{"formula": "BiSb2Te3", "sg": "P-3m1, no. 164", "xc": "rev-vdW-DF2", "ΔH_f [eV per atom]": -0.14}
{"formula": "BrIr2La4", "sg": "R-3m, no. 166", "xc": "r²SCAN+D4", "ΔH_f [eV per atom]": -1.06}
{"formula": "Ag(C4H6N2S)(NO3)", "sg": "P21, no. 4", "xc": "r²SCAN+rVV10", "ΔH_f [eV per atom]": -0.18}
{"formula": "ErNiP", "sg": "P63/mmc, no. 194", "xc": "r2SCAN meta-GGA", "ΔH_f [eV per atom]": -1.34}